DFT results

gaseous AlMe(NiPr2), name: (diisopropylamido)(methyl)aluminium by ωB97M-V without VV10//ωB97X-D3(BJ) => μ_tot 0.82 D
gaseous ScCp2Cl by PBE0-D3(BJ) => molecular dipole 3.43 D, E_HOMO -6.55 eV, calculated HOMO–LUMO gap 4.78 eV, ZPVE 446.6 kJ/mol, standard entropy S° at 298 K 444 J/(mol K), wavenumber of the strongest IR-active mode in the harmonic approximation 814 1/cm
gaseous Bi(CF3)3 by PBE0-D3(BJ) => molecular dipole 3.10 D, E_HOMO -8.59 eV, calculated HOMO–LUMO gap 6.76 eV, ZPVE 106.3 kJ/mol, standard entropy S° at 298 K 510 J/(mol K), wavenumber of the strongest IR-active mode in the harmonic approximation 1097 1/cm
gaseous PtCl2 by PBE0-D3(BJ) (remark: spin-orbit coupling is treated only roughly) => magnitude of the electric dipole moment, μ 0.00 D, E_HOMO -8.42 eV, calculated HOMO-LUMO gap 3.24 eV, zero-point vibrational energy 6.0 kJ/mol, standard entropy S° at 298 K 286 J/(mol K)
gaseous [BHCl2]2 by PBE0-D3(BJ) => molecular dipole 0.00 D, E_HOMO -9.05 eV, calculated HOMO–LUMO gap 7.54 eV, ZPVE 89.4 kJ/mol, standard entropy S° at 298 K 353 J/(mol K), wavenumber of the strongest IR-active mode in the harmonic approximation 1608 1/cm
Pt + Au system (two neutral atoms in free space), for the lowest state found, signed by the polarity of the gold end by scalar-relativistic r2SCAN => electric dipole moment μ(r = 1.6 Å) 0.24 D, electric dipole moment μ(r = 1.8 Å) 0.47 D, electric dipole moment μ(r = 2 Å) 0.46 D, electric dipole moment μ(r = 2.2 Å) -0.12 D, electric dipole moment μ(r = 2.4 Å) -0.22 D
gaseous MoCpI(CO)2 by ωB97X-D3(BJ) => μ_tot 4.91 D
gaseous SnMeI, name: iodo(methyl)tin by ωB97M-V without VV10//ωB97X-D3(BJ) => μ_tot 2.65 D
gaseous WO2F2, name: difluorodioxotungsten by ωB97M-V without VV10//ωB97X-D3(BJ) => μ_tot 1.63 D
gaseous [Zn(NMe2)2]2 by PBE0-D3(BJ) => molecular dipole 0.04 D, E_HOMO -5.30 eV, calculated HOMO–LUMO gap 4.82 eV, ZPVE 858.6 kJ/mol, standard entropy S° at 298 K 642 J/(mol K), wavenumber of the strongest IR-active mode in the harmonic approximation 2936 1/cm
gaseous Zr(NMe2)4(NH3) by PBE0-D3(BJ) => molecular dipole 3.76 D, E_HOMO -5.11 eV, calculated HOMO–LUMO gap 4.51 eV, ZPVE 949.6 kJ/mol, standard entropy S° at 298 K 674 J/(mol K), wavenumber of the strongest IR-active mode in the harmonic approximation 2948 1/cm
S + K system (two neutral atoms in free space), for the lowest state found, signed by the polarity of the potassium end by scalar-relativistic r2SCAN => electric dipole moment μ(r = 0.45 Å) 3.27 D, electric dipole moment μ(r = 0.5 Å) 3.06 D, electric dipole moment μ(r = 0.6 Å) 3.08 D, electric dipole moment μ(r = 0.7 Å) 2.36 D, electric dipole moment μ(r = 0.8 Å) 1.91 D, electric dipole moment μ(r = 0.9 Å) 1.88 D
gaseous Sb(NH2)2, name: diamidoantimony by ωB97M-V without VV10//ωB97X-D3(BJ) => μ_tot 0.40 D
P + Ru system (two neutral atoms in free space), for the lowest state found, signed by the polarity of the ruthenium end by scalar-relativistic r2SCAN => electric dipole moment μ(r = 1.1 Å) 1.69 D, electric dipole moment μ(r = 1.2 Å) -1.69 D, electric dipole moment μ(r = 1.3 Å) -0.79 D, electric dipole moment μ(r = 1.4 Å) -0.18 D, electric dipole moment μ(r = 1.5 Å) 0.26 D, electric dipole moment μ(r = 1.6 Å) 0.62 D
gaseous Sn(Me)Cl3, from the crystal with space group Pna21 by rev-vdW-DF2 => total dipole moment μ_tot 3.44 D, minimum harmonic wave number 64 1/cm, Sn-Cl bond length (avg.) 2.336 Å, Sn-C bond length (avg.) 2.139 Å
gaseous Ta(SiH3)(CH3)2Cl2 by ωB97X-D3(BJ) => μ_tot 2.18 D
gaseous Te(NMe2) by PBE0-D3(BJ) => molecular dipole 2.30 D, E_HOMO -5.75 eV, calculated HOMO–LUMO gap 2.91 eV, ZPVE 213.6 kJ/mol, standard entropy S° at 298 K 331 J/(mol K), wavenumber of the strongest IR-active mode in the harmonic approximation 3000 1/cm
gaseous Ru(SiH2Cl)(PhEt)Cl, PhEt: ethylbenzene by ωB97X-D3(BJ) => μ_tot 5.83 D
an isolated pair of neutral H and Ti atoms, lowest electronic state found, positive if the Ti end is positive by scalar-relativistic r2SCAN => electric dipole moment μ(r = 0.05 Å) 0.34 D, electric dipole moment μ(r = 0.07 Å) 0.46 D, electric dipole moment μ(r = 0.1 Å) 0.46 D, electric dipole moment μ(r = 0.125 Å) 0.36 D, electric dipole moment μ(r = 0.15 Å) 0.25 D, electric dipole moment μ(r = 0.2 Å) 0.06 D
gaseous RuH(cymene)Cl, cymene: p-cymene by ωB97X-D3(BJ) => μ_tot 6.47 D
As + Kr system (two neutral atoms in free space), for the lowest state found, signed by the polarity of the krypton end by scalar-relativistic r2SCAN => electric dipole moment μ(r = 1.3 Å) 3.63 D, electric dipole moment μ(r = 1.4 Å) 3.76 D, electric dipole moment μ(r = 1.5 Å) 3.84 D, electric dipole moment μ(r = 1.6 Å) 3.87 D, electric dipole moment μ(r = 1.8 Å) 3.76 D, electric dipole moment μ(r = 2 Å) 3.47 D
gaseous Ir(allyl)(CO)2 by PBE0-D3(BJ) => molecular dipole 2.84 D, E_HOMO -6.72 eV, calculated HOMO–LUMO gap 4.78 eV, ZPVE 231.5 kJ/mol, standard entropy S° at 298 K 391 J/(mol K), wavenumber of the strongest IR-active mode in the harmonic approximation 2096 1/cm
Zr + Rh system (two neutral atoms in free space), for the lowest state found, signed by the polarity of the rhodium end by scalar-relativistic r2SCAN => electric dipole moment μ(r = 0.7 Å) -4.38 D, electric dipole moment μ(r = 0.8 Å) -3.21 D, electric dipole moment μ(r = 0.9 Å) -3.42 D, electric dipole moment μ(r = 1 Å) -3.67 D, electric dipole moment μ(r = 1.1 Å) -3.72 D, electric dipole moment μ(r = 1.2 Å) -3.43 D
gaseous Nb(NtBu)I3 by PBE0-D3(BJ) => molecular dipole 2.90 D, E_HOMO -7.45 eV, calculated HOMO–LUMO gap 4.55 eV, ZPVE 338.2 kJ/mol, standard entropy S° at 298 K 518 J/(mol K), wavenumber of the strongest IR-active mode in the harmonic approximation 1303 1/cm
gaseous SiH(OEt)3, name: triethoxysilane by ωB97M-V without VV10//ωB97X-D3(BJ) => μ_tot 1.56 D
W + Au system (two neutral atoms in free space), for the lowest state found, signed by the polarity of the gold end by scalar-relativistic r2SCAN => electric dipole moment μ(r = 1.6 Å) -2.47 D, electric dipole moment μ(r = 1.8 Å) -1.26 D, electric dipole moment μ(r = 2 Å) -1.00 D, electric dipole moment μ(r = 2.2 Å) -1.16 D, electric dipole moment μ(r = 2.4 Å) -1.55 D
gaseous TiC10H30N6Si, the monomer of Ti2(C6H18N4Si)2(NMe2)4 (C6H18N4Si has SMILES CN(C)[Si]([N-2])(N(C)C)N(C)C), from the crystal with space group P-1, 1 formula unit per primitive cell by rev-vdW-DF2 => total dipole moment μ_tot 3.56 D, minimum harmonic wave number 13 1/cm
gaseous BMe2(OiPr) by PBE0-D3(BJ) => molecular dipole 1.38 D, E_HOMO -7.98 eV, calculated HOMO–LUMO gap 7.76 eV, ZPVE 463.7 kJ/mol, standard entropy S° at 298 K 402 J/(mol K), wavenumber of the strongest IR-active mode in the harmonic approximation 1390 1/cm
Br + La system (two neutral atoms in free space), for the lowest state found, signed by the polarity of the lanthanum end by scalar-relativistic r2SCAN => electric dipole moment μ(r = 0.3 Å) -4.04 D, electric dipole moment μ(r = 0.35 Å) -1.49 D, electric dipole moment μ(r = 0.4 Å) -2.24 D, electric dipole moment μ(r = 0.45 Å) 0.26 D, electric dipole moment μ(r = 0.5 Å) 0.07 D, electric dipole moment μ(r = 0.6 Å) 0.25 D
gaseous Hf(OSiMe3)4 by PBE0-D3(BJ) => molecular dipole 0.60 D, E_HOMO -7.83 eV, calculated HOMO–LUMO gap 7.34 eV, ZPVE 1207.6 kJ/mol, standard entropy S° at 298 K 977 J/(mol K), wavenumber of the strongest IR-active mode in the harmonic approximation 964 1/cm
gaseous Bi(OEt)3 by PBE0-D3(BJ) => molecular dipole 1.07 D, E_HOMO -7.34 eV, calculated HOMO–LUMO gap 6.52 eV, ZPVE 550.2 kJ/mol, standard entropy S° at 298 K 525 J/(mol K), wavenumber of the strongest IR-active mode in the harmonic approximation 1088 1/cm
gaseous AlMe2(CH2Ph) by PBE0-D3(BJ) => molecular dipole 0.34 D, E_HOMO -6.30 eV, calculated HOMO–LUMO gap 5.60 eV, ZPVE 496.1 kJ/mol, standard entropy S° at 298 K 455 J/(mol K), wavenumber of the strongest IR-active mode in the harmonic approximation 748 1/cm